[DFT-LDA] Mn2AgAuCu2Al2 (space group P-4m2) (remark: doubtful): density of states N(E) averaged over approximately E_F ± 0.4 eV = 0.373 states/eV per atom, spin polarization ratio near the Fermi energy = -19.91 %
[r²SCAN+rVV10] (1 0 1) tetragonal RuCu2Al3 surface (space group P4/mmm, #123), film 14.2 angstroms in thickness: density of states N(E) averaged over approximately E_F ± 0.2 eV = 0.296 states/eV per atom
[DFT (PBEsol)] cubic MnFeAl2 (space group Fm-3m, #225), neutral missing Al atom, 32-site supercell (remark: doubtful): M_tot per cell = 23.46 μ_B
[HSE12s+SOC] (1 0 0) tetragonal Nb2In5 surface (space group P4/mbm, #127), film 5.0 angstroms in thickness: density of states N(E) averaged over approximately E_F ± 0.2 eV = 0.569 states/eV per atom
[r2SCAN meta-GGA] monoclinic RbNaZnS2 (space group C2/c, #15), neutral missing Rb atom, vs. pure elements, 30 atoms/cell: formation enthalpy = 3.37 eV
[HSE06 hybrid DFT] orthorhombic Sr4MgZn3 (space group Pmm2, #25), Zr substituting for Sr (next to 7 Zn), 1 in every 16 substituted: substitution energy = 1.40 eV
[r2SCAN meta-GGA] Fe5Al8 (space group I-43m), Mo substituting for Al (12-fold site), 1 in 16: density of states N(E) averaged over approximately E_F ± 0.4 eV = 0.487 states/eV per atom, spin polarization ratio near the Fermi energy = -39.86 %, maximum atom-resolved spin moment = 2.428 μ_B
[DFT (PBEsol)] Mg2CdZn2S5 (space group I-4m2), (100) surface, 5.9 Å film: E_surf = 0.58 J m-2